Simulation summary

transition-state theory on optB88-vdW//r2SCAN+rVV10 predicts that the reaction AlMe3 → C3H8Al* + H* (by C-H scission, on the surface's metal atoms; AlMe3 = trimethylaluminium) on clean TiN (100) facet (in-plane cell area 1.16 nm², pressure of the gas 10 Pa) (remark: r2SCAN+rVV10 missed its lab check on sticking probabilities) has a k_B T² d ln k/dT for the reaction from the adsorbed state at 250 °C of 1.75 eV, a decadic logarithm of the rate coefficient in s⁻¹ for reaction out of the adsorbed state at 250 °C of -4.0, a common logarithm of the rate coefficient for the reverse process (per second) at 250 °C of 6.6 and a log10 of the reactive sticking coefficient at 250 °C of -6.0.
transition-state theory on ωB97M-V//r2SCAN+rVV10 gives the reaction [C2H2N3]* + Mo(CO)6 → [C2H2N3]Mo(CO)5* + CO at a full inhibitor layer of 1,2,4-triazole (bound by triazole + NH2* → C2H2N3* + NH3; 3.4 per nm²) on amorphous Si₃N₄ film surface with NH₂ and NH site densities of 4.3 and 4.3 nm⁻², respectively (in-plane cell area 1.16 nm², pressure of the gas 10 Pa) (remark: not checked against measurements; its edge-sharing tetrahedra may be unusually reactive; one patch of a glass that a learned potential made; the slab has a lower form; with estimated vibrations) a k_B T² d ln k/dT for the reaction from the adsorbed state at 250 °C of 1.26 eV, a decadic logarithm of the rate coefficient in s⁻¹ for reaction out of the adsorbed state at 250 °C of 0.8, a common logarithm of the rate coefficient for the reverse process (per second) at 250 °C of 5.6 and a log10 of the reactive sticking coefficient at 250 °C of -9.4.